| Formula | Symmetry | Case | Functional | Result |
|---|---|---|---|---|
| Hf5S3Se5Te2 | P3m1 | - | rVV10 | atomic volume 25.8 A^3/atom |
| Mg3ZnO4 | Pm-3m | -4.5% uniaxial strain along [111] | LDA | calculated electronic band gap 2.39 eV |